Computed values

Task: estimate the MACE-MPA-0+D3(BJ) (machine-learned potential) result for NaSbO2 in C2/c (remark: doubtful: it relaxed to a cell whose proportions differ from the given one's by over 8%).
Answer: lowest Γ-point phonon frequency excluding acoustic modes (imaginary reported as negative) 87.51 1/cm

Q: What does PET-OMat-S (machine-learned potential) give for AuPt2Sn in P4/mmm?
A: The atomic volume is 17.5 A^3/atom.

Q: What does SevenNet-l3i5 (machine-learned potential) give for MnCoZn4 in P4/mmm (remark: doubtful: it relaxed to a cell whose proportions differ from the given one's by over 8%)?
A: The bulk modulus is 101 GPa.

Q: What does BEEF-vdW give for IrNi in Pmmn?
A: The average DOS within approximately ±0.2 eV of the Fermi level is 1.344 states/eV per atom and the mean Fermi speed is 2.648 10⁵ m/s.